[SevenNet-l3i5 (machine-learned potential)] Co1 Cr1 Hg1 Zn1 [P4mm, #99], at a pressure of 8 GPa: volume per atom = 14.1 Å3/atom
[DFT (LDA)] Cs1 F3 Tl1 [Fm-3m, #225], biaxially strained by +2% in the (001) plane: volume per atom = 20.9 Å3/atom